1. PtBaIO6 in P312: r²SCAN shifted to the HSE06 gap zero-frequency electronic refractive index 2.32, electronic dielectric constant 5.40, n(589 nm) 2.13, long-wavelength birefringence 0.142, birefringence Δn at 589 nm 0.398, direct absorption onset at α = 1 μm⁻¹ 1.36 eV